Q: What does hybrid DFT (HSE06) give for Ca3W2P6 (I4/mmm)?
A: The volume is 22.4 Å³/atom.

Task: estimate the LAK result for BAl3P2As2 (Pmm2).
Answer: hole mass (harmonic mean over directions) 0.342 m_e

Task: estimate the DFT (r2SCAN) result for ScGeSb (P4/nmm).
Answer: resistivity at 300 K 33.1 μΩ cm

Q: What does DFT (r2SCAN) give for α-copper gallium oxide (at 2.5 GPa)?
A: The lowest optical phonon at the zone centre (negative if imaginary) is 132.5 cm⁻¹, the mean electronic relative permittivity is 5.497, the long-wavelength refractive index (mean over directions) is 2.345 and the birefringence (extraordinary less ordinary index) is -0.318.

Task: estimate the hybrid DFT (HSE06) result for Cu3N (Pm-3m) (+2.25% biaxial strain in the (001) plane, other dimensions held).
Answer: calculated band gap 1.13 eV
Experimentally, unstrained Cu3N (Pm-3m) has a band gap of 1.75 eV.

Q: What does mBEEF give for Zr2MoPt (Fm-3m)?
A: The volume is 18.0 Å³/atom.

Task: estimate the DFT (PBEsol) result for SrIr3B2 (P6/mmm) (on the lattice of BaIr3B2) (remark: without LO-TO splitting).
Answer: highest zone-center phonon 620 cm-1

Task: estimate the hybrid DFT (HSE06) result for L10 CoPt (P4/mmm) (-1% uniaxial strain along [001]).
Answer: calculated band gap 0.00 eV
Measurements on unstrained CoPt (phase not stated) find a band gap of 0 eV (metallic, no gap).